Simulation summary

a (001)-oriented CoFe4 surface (Fmmm, no. 69) (9.9 Å thick) was studied in DFT-r2SCAN (remark: doubtful: two programs disagree under PBEsol), where its electronic DOS in a window of about ±0.2 eV centered on the Fermi energy equals 0.685 states/eV per atom and its spin polarization near E_F equals -60.73 %.